Calculated properties

r2SCAN+U gives CoSr₄O₅ in R3̄m, #166 a density of 4.62 g/cm³ and an energy above competing phases of 67 meV/atom.

r2SCAN+rVV10 gives CsBa(CO3)F in P-6m2 a magnetic moment of 0.0 μB/atom.

r²SCAN predicts that Fe₈N₇ in R3̄m, #166 has an energy above competing phases of 68 meV/atom and a states at Fermi level of 0.31 per eV per atom.

r²SCAN predicts that Co2As in P-62m has a density of 8.85 g/cm³, an energy above competing phases of 152 meV/atom, a cohesive energy of 4.09 eV/atom and a states at Fermi level of 0.47 per eV per atom. As measured, Co2As (phase not stated) has a density of 8.28 g/cm³.

r²SCAN gives Cu₃BaAsS in P3m1, #156 a volume of 24 Å³/atom.

DD-r2SCANH with spin-orbit coupling predicts that TlLi₃O₂ in R3̄m, #166 has a calculated band gap of 2.7 eV.

PBE gives calcium pyrosulfate in P2₁, #4 a magnetic moment of 0.0 μB/atom.

r²SCAN predicts that WTa₃C₄ in Pm3̄m, #221 has a density of 14.73 g/cm³, an energy above competing phases of 123 meV/atom, a cohesive energy of 8.22 eV/atom and a states at Fermi level of 0.35 per eV per atom.

PBEsol, at 300 K with vibrations predicts that ZrPa₃S₄ in Pm3̄m, #221 has a volume at 300 K with vibrations by PBEsol of 19.59 Å³ per atom.

r²SCAN gives Na3Fe2S4 in C2/c a calculated least direct gap of 1.24 eV.

r²SCAN gives KCuFe2O4 in Pc a magnetic moment of 0.0 μB/atom.

r2SCAN+U gives MnRu2O6 in P-31m a largest atomic moment of 3.83 μB, a magnetisation of 0.12 T and a size of the spin polarisation at Fermi level of 100 %.

r²SCAN gives RaBa2ScS4Cl in I4/mcm a volume of 29 Å³/atom.

r²SCAN predicts that CuBaSe₂ in I4/mmm, #139 has a magnetic moment of 0.0 μB/atom.

r2SCAN+rVV10 predicts that HgTaOF4 in C2 has a formation energy of -2.8 eV/atom.

PBE gives Hf₂SbS₅Br in Pc, #7 a volume of 36 Å³/atom.